Computed values

ScBaGeF (P4/nmm) (on the lattice of BaAlGeF) was studied in GGA-PBEsol, where its density of states within about 0.2 eV of the Fermi level equals 0.485 states/eV per atom. Within r²SCAN, PdV4 (I4/mmm) is found to have a density of states within about 0.2 eV of the Fermi level of 1.107 states/eV per atom. Within SCAN, PtRu (P4/mmm) is found to have a density of states within about 0.2 eV of the Fermi level of 1.197 states/eV per atom and a mean Fermi velocity of 5.346 10⁵ m/s. CuPdLa2 (Amm2) was studied in mBEEF, where its density of states within about 0.2 eV of the Fermi level equals 0.914 states/eV per atom and its mean Fermi velocity equals 3.524 10⁵ m/s. Zr2N2Te (P63/mmc) (-1% biaxial strain in the (0001) plane) was studied in HSE, where its density of states within about 0.2 eV of the Fermi level equals 0.065 states/eV per atom, its energy relative to the unstrained cell equals 3.116 meV/atom and its mean in-plane stress, positive in tension equals -3.072 GPa. In3VZr2 (R-3m) (on the lattice of Zr2VAl3) was studied in AM05, where its density of states within about 0.2 eV of the Fermi level equals 0.827 states/eV per atom, its spin polarisation near the Fermi level equals -2.92 % and its largest spin moment on one atom equals 0.522 μB. Within rev-vdW-DF2, AlIn3N3Sb (Cm) is found to have a density of states within about 0.2 eV of the Fermi level of 0.054 states/eV per atom. SnGe3 (P-4m2) (+1% biaxial strain in the (001) plane, other dimensions held) was studied in LDA, where its density of states within about 0.2 eV of the Fermi level equals 0.075 states/eV per atom, its energy relative to the unstrained cell equals 2.251 meV/atom and its mean in-plane stress, positive in tension equals 1.321 GPa. MoRu7 (P-6m2) was studied in LDA, where its density of states within about 0.2 eV of the Fermi level equals 0.878 states/eV per atom. Within r2SCAN+rVV10+SOC, Pb2AsI (R-3m) is found to have a density of states within about 0.2 eV of the Fermi level of 0.069 states/eV per atom. Ta2MoW3 (Cmmm) was studied in HSE, where its density of states within about 0.2 eV of the Fermi level equals 0.432 states/eV per atom. ZnHf2N (R-3m) (-2.4% biaxial strain in the (0001) plane) was studied in HSE, where its density of states within about 0.2 eV of the Fermi level equals 0.323 states/eV per atom, its mean Fermi velocity equals 5.740 10⁵ m/s, its energy relative to the unstrained cell equals 17.18 meV/atom and its mean in-plane stress, positive in tension equals -7.513 GPa. ZrNbN2 (P4/mmm) (+3.38% shear strain between [110] and [001]) was studied in GGA-PBEsol, where its density of states within about 0.2 eV of the Fermi level equals 0.439 states/eV per atom, its mean Fermi velocity equals 8.406 10⁵ m/s, its energy relative to the unstrained cell equals 4.100 meV/atom and its shear stress equals 3.741 GPa. Al5CuTi2 (Cmmm) was studied in r²SCAN, where its density of states within about 0.2 eV of the Fermi level equals 0.321 states/eV per atom. Within GGA-PBEsol, PtCo2Ti (P4/mmm) (remark: doubtful: the cells may be in different spin or electronic states, so their differences needn't come from the stated change) is found to have a density of states within about 0.2 eV of the Fermi level of 1.050 states/eV per atom and a mean Fermi velocity of 2.373 10⁵ m/s. Y2RuNiZn (Imm2) (+2% biaxial strain in the (001) plane, other dimensions held) was studied in GGA-PBEsol, where its density of states within about 0.2 eV of the Fermi level equals 0.694 states/eV per atom, its energy relative to the unstrained cell equals 10.56 meV/atom and its mean in-plane stress, positive in tension equals 4.290 GPa. AgAuZrMg (F-43m) was studied in HISS+SOC, where its density of states within about 0.2 eV of the Fermi level equals 0.380 states/eV per atom and its mean Fermi velocity equals 5.484 10⁵ m/s. Within HSE, Ta2RhNiCu2Al2 (P-4m2) is found to have a density of states within about 0.2 eV of the Fermi level of 0.235 states/eV per atom. LiAu3Y4 (P4/mmm) was studied in vdW-DF3-opt1, where its density of states within about 0.2 eV of the Fermi level equals 0.698 states/eV per atom. PtCaGeSi2 (I4mm) (on the lattice of CaNiGeSi2) was studied in AM05, where its density of states within about 0.2 eV of the Fermi level equals 0.245 states/eV per atom. Ti2Hf (P-62m) (on the lattice of HfZr2) was studied in r²SCAN, where its density of states within about 0.2 eV of the Fermi level equals 1.107 states/eV per atom. TiSrGe (P4/nmm) was studied in GGA-PBEsol, where its density of states within about 0.2 eV of the Fermi level equals 1.122 states/eV per atom, its spin polarisation near the Fermi level equals 1.24 %, its shear modulus (Hill average) equals 20.20 GPa, its Young's modulus (Hill average) equals 47.08 GPa, its elastic constant C11 equals 86.39 GPa and its elastic constant C12 equals 22.34 GPa. Ag2EuSi2 (I4/mmm) was studied in optPBE-vdW, where its density of states within about 0.2 eV of the Fermi level equals 1.343 states/eV per atom, its spin polarisation near the Fermi level equals 78.58 % and its largest spin moment on one atom equals 6.491 μB. InRh2Fe (P4/mmm) (at 12 GPa) was studied in SCAN, where its density of states within about 0.2 eV of the Fermi level equals 0.573 states/eV per atom, its mean Fermi velocity equals 3.304 10⁵ m/s, its spin polarisation near the Fermi level equals -45.74 % and its largest spin moment on one atom equals 3.348 μB.